- CaGeAs2O8 [C2/m]: MACE-MPA-0 (machine-learned potential) mean atomic volume 13.2 Å^3/atom
- WPd3 [P63/mmc]: HSE mean atomic volume 14.7 Å^3/atom